DFT results

1. MnScTiO4 (C2/c): r2SCAN+U+rVV10 crystallographic density D_x 4.22 g/cm³, energy relative to competing phases 27 meV per atom